Calculated properties

RuCuAl4 [Cmmm], +2% biaxial strain in the (100) plane; r2SCAN+rVV10; density of states N(E) averaged over approximately E$_{F}$ ± 0.2 eV 0.273 states/eV per atom